First-principles data

monoclinic Tl<sub>3</sub>ErBr<sub>6</sub> in C2, no. 5 | r2SCAN+rVV10 (remark: 4f moments left out) | net magnetization: 0.00 Bohr magnetons per atom